According to r2SCAN meta-GGA, Al2PAs (P-4m2) (+3% shear strain between [001] and [110]) has a strain energy per atom of 3.813 meV/atom and a shearing stress (τ) of 1.881 GPa. According to r2SCAN meta-GGA, ordered Ga$_{0.25}$Al$_{0.75}$Sb$_{0.5}$As$_{0.5}$ (Pm) ([010] axis strained by +2%, remaining dimensions unchanged) has a strain energy per atom of 3.630 meV/atom and a uniaxial stress (tension positive) of 2.226 GPa. According to LAK, ordered Pb$_{3}$P$_{0.5}$As$_{1.5}$ (R$\bar{3}$m) (ε$_{biax}$ = +0.5% in the (0001) plane) (remark: doubtful: it includes the strain energy of another functional's geometry) has a strain energy per atom of -2.332 meV/atom. According to rigid-ion Morse (force field), MgZn$_{5}$O$_{6}$ (P3m1) (ε$_{biax}$ = +2% in the (0001) plane) has a strain energy per atom of 4.466 meV/atom and an average of the two in-plane principal stresses (tension taken as positive) of 2.813 GPa. At the GGA-PBEsol level, 3R-YCuO$_{2}$ (-0.5% [0001] uniaxial strain) shows a strain energy per atom of 0.274 meV/atom and a uniaxial stress (tension positive) of -1.090 GPa. According to DFT-LDA, GeSb$_{2}$S$_{4}$ (R3m) (+1.5% (0001) biaxial strain, out-of-plane dimension fixed) has a strain energy per atom of 4.462 meV/atom and an average of the two in-plane principal stresses (tension taken as positive) of 2.098 GPa. At the bond-order (force field) level, CdZnTe2 (P3m1) (-1.6% biaxial strain in the (0001) plane) shows a strain energy per atom of 3.053 meV/atom and an average of the two in-plane principal stresses (tension taken as positive) of -1.097 GPa. According to GGA-PBE, ordered Zn$_{0.5}$Cd$_{0.5}$Se$_{0.25}$Te$_{0.75}$ (R3m) (ε$_{biax}$ = -3.6% in the (0001) plane) has a strain energy per atom of 21.83 meV/atom and an average of the two in-plane principal stresses (tension taken as positive) of -3.090 GPa. At the PET-OMat-S (machine-learned potential) level, a 2D sheet of ordered Hf$_{0.5}$Zr$_{0.5}$SnTe$_{4}$ (+1.5% in-plane biaxial strain) shows a strain energy per atom of 3.023 meV/atom and an average in-plane stress σ$_{2D}$ (+ tensile, − compressive) of 0.648 N/m. At the MACE-MPA-0 (machine-learned potential) level, ordered ZnSe$_{0.4}$Te$_{0.6}$ (R3m) (-3.6% (0001) biaxial strain, out-of-plane dimension fixed) shows a strain energy per atom of 27.40 meV/atom and an average of the two in-plane principal stresses (tension taken as positive) of -4.776 GPa. At the GGA-PBE level, ordered Sc$_{0.5}$In$_{0.5}$N (P$\bar{6}$m2) (+3.6% [0001] uniaxial strain) shows a strain energy per atom of 8.072 meV/atom and a uniaxial stress (tension positive) of 4.904 GPa. According to r2SCAN+D3(BJ), ordered In$_{0.5}$Ga$_{0.5}$AlO$_{3}$ (R3) (-1% [0001] uniaxial strain) has a strain energy per atom of 0.948 meV/atom and a uniaxial stress (tension positive) of -3.133 GPa. According to MACE-MPA-0+D3(BJ) (machine-learned potential), YAlO$_{3}$ (R32) (-1% [0001] uniaxial strain) has a strain energy per atom of 0.617 meV/atom and a uniaxial stress (tension positive) of -1.703 GPa. At the GGA-PBE level, ilmenite LiNbO$_{3}$ (ε$_{biax}$ = -1.2% in the (0001) plane) shows a strain energy per atom of 3.301 meV/atom and an average of the two in-plane principal stresses (tension taken as positive) of -3.502 GPa. According to PET-OMAD-S+D3(BJ) (machine-learned potential), ordered W$_{0.5}$Mo$_{0.5}$S$_{1.5}$Se$_{0.5}$ (P3m1) (ε$_{biax}$ = -2.25% in the (0001) plane) has a strain energy per atom of 16.82 meV/atom and an average of the two in-plane principal stresses (tension taken as positive) of -7.299 GPa. At the r2SCAN meta-GGA level, AuTe₂I (Pmma, no. 51) (+3% biaxial (010) strain at constant perpendicular cell length) shows a strain energy per atom of 11.54 meV/atom and an average of the two in-plane principal stresses (tension taken as positive) of 1.815 GPa. At the GFN1-xTB (tight binding) level, ordered Si$_{2.75}$Ge$_{0.25}$N$_{4}$ (P1) (+2% [001] uniaxial strain) shows a strain energy per atom of 3.312 meV/atom and a uniaxial stress (tension positive) of 4.636 GPa. At the GGA-PBEsol level, tetragonal PbTiO$_{3}$ (ε$_{biax}$ = +2% in the (001) plane) shows a strain energy per atom of 5.540 meV/atom. According to PET-OMat-S (machine-learned potential), a 2D sheet of ordered PtS$_{0.5}$Te$_{0.5}$ (uniaxial strain of +0.5% parallel to the shortest primitive vector) has a strain energy per atom of 0.179 meV/atom and a 2D uniaxial stress σ (positive in tension) of 0.329 N/m. At the PET-OMat-S+D3(BJ) (machine-learned potential) level, B20 CoSi (P2$_{1}$3) (ε$_{biax}$ = +2.4% in the (111) plane) shows a strain energy per atom of 16.44 meV/atom and an average of the two in-plane principal stresses (tension taken as positive) of 10.04 GPa. At the GGA-PBEsol level, HgB$_{2}$TiO$_{6}$ (R$\bar{3}$) (ε$_{biax}$ = -1.5% in the (0001) plane) shows a strain energy per atom of 4.312 meV/atom and an average of the two in-plane principal stresses (tension taken as positive) of -4.185 GPa. At the MACE-MPA-0 (machine-learned potential) level, KNbO$_{3}$ (Pm$\bar{3}$m) (ε$_{biax}$ = -2% in the (001) plane) shows a strain energy per atom of 13.53 meV/atom and an average of the two in-plane principal stresses (tension taken as positive) of -8.532 GPa. At the MACE-MPA-0 (machine-learned potential) level, Nb5N6 (P63/mcm) (-3% biaxial strain in the (0001) plane) shows a strain energy per atom of 38.33 meV/atom and an average of the two in-plane principal stresses (tension taken as positive) of -18.92 GPa. At the LAK level, NaCl-type LaN (+1.5% [110]/[001] shear strain) shows a strain energy per atom of 1.034 meV/atom and a shearing stress (τ) of 1.161 GPa.